DFT results

* Ge–O bond scission by HCl in water for GeH₂(GeH₃)–OH (a cluster model of Ge), 3 further explicit waters, etchant at 1 mol/L, its parts already together, associative path: ωB97M-V/SMD//B3LYP-D4 (remark: this method missed its lab check; no saddle was found, so a constrained structure stands in for it) ΔE_elec of the Ge–O bond-breaking transition state TS2 vs. separated reactants -46.9 kJ/mol